## wurtzite Al$_{0.83}$Sc$_{0.17}$N with 8.33% La on the cation sublattice, stress-free, one quasi-random Al36Sc8La4N48 cell, lowest unconstrained path found for polarization reversal in 48 formula units
HSE06 on r²SCAN+rVV10 geometries results
remark: not checked against measurements
switching barrier: 50.5 meV per formula unit

## rutile TiO$_2$ codoped with 1 Sc_Ti and 1 Cl_O per 8 f.u., lowest arrangement found, stress-free, space group Cm, the ideal rutile cell's axes a ≤ b
DFT-LDA results
remark: not checked against measurements; the cell is polar, so this may be a frozen ferroelectric's response; undoped rutile TiO2 comes out much too soft; includes local shifts around the defects
ionic polarization from formal charges: 14.3 μC/cm²

## gaseous OsO2, name: osmium dioxide
PBE0-D3(BJ)//ωB97X-D3(BJ) results
remark: not checked against measurements
adiabatic ionization energy: 9.95 eV
vertical electron affinity: 2.60 eV
adiabatic electron affinity: 2.80 eV

## the reaction CH3F* → CH3* + F* on Si-terminated hexagonal MoSi2(10-11)
optB88-vdW//rev-vdW-DF2 results
remark: not checked against measurements
reaction energy (each species adsorbed separately): -2.13 eV

## monoclinic-phase HfO$_2$(010) capacitor with W(110) electrodes and 5.6 excess O atoms per nm², mean line of the regular O atoms 3 to 5.5 Å from the metal in the monoclinic HfO2(010) in a stack
r²SCAN ΔSCF results
remark: one small model of the interface; the oxide's binding energies are probably too high
core-level O 1s binding energy (from the Fermi level, calibrated to one measured line): 531.06 eV

## saddle point for C migration into the Co/Si-terminated (100) surface of CoSi, 1.3 C atoms/nm², between its most stable site on the surface and that up to 2.15 Å deep
rev-vdW-DF2 results
height of C above the clean surface's top atoms: -0.98 Å
distance from C to the nearest Co: 1.88 Å
distance from C to the nearest Si: 1.99 Å
Bader charge of C: -1.50 e

## CuAl (C2/m), Cu on Al's site paired with one Al vacancy, cell with β = 125°
RPBE results
remark: not checked against measurements; its lowest form is Cu vacancy plus 2 × Cu on Al's site
binding energy (positive if they attract) (Cu vacancy and 2 × Cu on Al's site): -0.10 eV

## amorphous ternary oxide containing gallium and zinc in a mole ratio of 1 to 1, O atom (bonded to 2 Ga and 2 Zn; 3.59 Å from the defect) at an O vacancy holding two H (charge +2; as one H on metal and a hydroxyl; the missing O was bonded to 2 Ga and 2 Zn; nearest metals Ga at 1.8 Å, Zn at 2.6 Å, Zn at 2.9 Å, Ga at 3.0 Å and Zn at 3.1 Å)
HSE06 on r²SCAN geometries results
remark: such values missed their lab check; a learned potential made the glass
quadrupole coupling C_Q of ¹⁷O: -3.29 MHz